Within DFT-r2SCAN, the (101) surface of Mg2Cu (Fddd) is found to have a surface energy of 1.00 J/m².
Within r2SCAN+rVV10, Th₅Ge₄As (I4/m, tetragonal) is found to have a bulk modulus of 96 GPa.
The (110) face of clinopyroxene-type VLiO₃ was studied in r2SCAN+rVV10, where its surface energy equals 0.50 J/m².
Within r2SCAN+U+rVV10, MnCoCa₃O₆ (C2/c, monoclinic) is found to have a density of 4.37 g/cm³ and an energy above competing phases of -31 meV/atom.
Within DFT-r2SCAN, the (001) surface of AgMg15Hf8O32 (Cm) is found to have a surface energy of 0.81 J/m².
The (101) surface of Cs3Ta(O2)4 (I-42m) was studied in DFT-r2SCAN, where its ionization energy equals 3.67 eV.
Within DFT-r2SCAN, the (201) face of InBe₂Hf₂ (P4/mbm, tetragonal) is found to have a surface energy of 2.04 J/m².
Within DFT-r2SCAN, the (103) face of ZnNi₄La₂Si₃ (P4̄m2, tetragonal) (treated as non-magnetic) is found to have a surface energy of 1.32 J/m².
The (100) face of Ba₂Si (Pnma, orthorhombic) was studied in DFT-r2SCAN, where its surface energy equals 0.52 J/m².
A neutral Cu vacancy in RbCu2TaTe4 (Ama2) (Cu-rich) was studied in DFT-r2SCAN, where its formation energy equals 1.01 eV.
SnIr₂Sb (Pmc2₁, orthorhombic) was studied in r2SCAN+rVV10, where its shear modulus equals 67 GPa and its Young's modulus equals 177 GPa.
VMg₃LiO₅ (Cm, monoclinic) was studied in r2SCAN+U, where its volume equals 9.2 Å³ per atom.
Within r2SCAN+rVV10, Mg₂CaN₂ (P3̄m1, trigonal) is found to have a density of 2.98 g/cm³, an energy above competing phases of -56 meV/atom and a cohesive energy of 4.12 eV/atom.
NbCs₂F₆ (P3̄m1, trigonal) was studied in DFT-r2SCAN, where its shear modulus equals 12 GPa and its Young's modulus equals 31 GPa.
Within DFT-r2SCAN, CdBiS₂Cl (Pnma, orthorhombic) is found to have a formation energy of -0.81 eV per atom.
Ti₂ErNaO₆ (Pmn2₁, orthorhombic) was studied in DFT-r2SCAN, where its formation energy equals -3.35 eV per atom.
RuBiO₅ (P1, triclinic) was studied in r2SCAN+rVV10, where its barrier to sliding equals 5.44 meV/Å² and its barrier to sliding, at the harder gap if there are two equals 5.44 meV/Å².
The (011̄2) face of Pb₂Li₂S₃ (R3̄m, rhombohedral) was studied in r2SCAN+rVV10, where its surface energy equals 0.49 J/m².
Ag₂Th (P6/mmm, hexagonal) was studied in r2SCAN+rVV10, where its formation energy equals -0.15 eV per atom.
BiGaCs (P4/nmm, tetragonal) was studied in r2SCAN+rVV10, where its magnetic moment equals 0.00 μB per atom.
Ag₂GeO₃ (P2₁2₁2₁, orthorhombic) was studied in DFT-PBEsol, where its bulk modulus equals 91 GPa.
Within DFT-HSE06, a neutral missing Te atom in ZnCu₂GeTe₄ (I4̄, tetragonal) is found to have a change of the net moment by a vacancy of 0.00 μB.
A neutral missing Mn atom in MnSr₂SbO₆ (I4/m, tetragonal) was studied in r2SCAN+U, where its change of the net moment by a vacancy equals -7 μB.
BiNa₂Cs₂ (R3̄m, rhombohedral) was studied in r2SCAN+rVV10 (remark: the magnetic order is undecided), where its magnetic moment equals 0.00 μB per atom.